Simulation summary

single layer of SnS-type SnTe, at +4% biaxial strain, uniform polarization reversal at fixed lattice, s is the path length over all atoms / r²SCAN+rVV10 (remark: not checked against measurements) / ΔE(s = 0 → 0.11 Å): 8.7 meV per 4-atom cell / ΔE(s = 0 → 0.24 Å): 27.7 meV per 4-atom cell / ΔE(s = 0 → 0.39 Å): 37.5 meV per 4-atom cell / ΔE(s = 0 → 0.47 Å): 36.3 meV per 4-atom cell / ΔE(s = 0 → 0.58 Å): 33.8 meV per 4-atom cell